Computed values

1. Ti3CrC4 in R-3m: r2SCAN+rVV10 density of states within about 0.4 eV of the Fermi level 0.315 states/eV per atom, spin polarisation near the Fermi level 50.54 %, largest spin moment on one atom 1.835 μB
2. V3Cr3Mn2 in Pmmm: rev-vdW-DF2 density of states within about 0.4 eV of the Fermi level 0.624 states/eV per atom